ordered Hf0.5Zr0.5O2 (Pc), zirconium-site lanthanum complexed with an interstitial hydrogen atom, polar orthorhombic phase, Hf and Zr in alternate (001) planes, charge 0, C1 symmetry, local vibrational mode: the highest of 2, mainly a stretch of O-H / r2SCAN meta-GGA (remark: the neighbours' giving way would lower it by roughly 1%) / anharmonic fundamental wavenumber (along this mode alone): 3402 cm-1 / anharmonic first-overtone wavenumber: 6609 cm-1 / anharmonic fundamental wavenumber (with D in place of H): 2510 cm-1 / anharmonic H/D wavenumber ratio: 1.355 / anharmonic change of the wavenumber (from the harmonic one): -5.2 %
c-boron nitride, interstitial hydrogen atom complexed with an interstitial hydrogen atom, charge 0, C3v symmetry, local vibrational mode: the 2nd highest of 3, mainly a stretch of B-H / r2SCAN meta-GGA / anharmonic fundamental wavenumber (along this mode alone): 3195 cm-1 / anharmonic first-overtone wavenumber: 6311 cm-1 / anharmonic fundamental wavenumber (with D in place of H): 2355 cm-1 / anharmonic H/D wavenumber ratio: 1.357 / anharmonic change of the wavenumber (from the harmonic one): -2.3 %